1. BaB2S4 in Cc, at 600 K: r²SCAN median free path (heat carriers) 3.9 nm, median speed (heat carriers) 2.2 km/s, median lifetime (heat carriers) 2.2 ps
2. thenardite-type Cd2SiO4: r²SCAN theoretical least direct gap 2.29 eV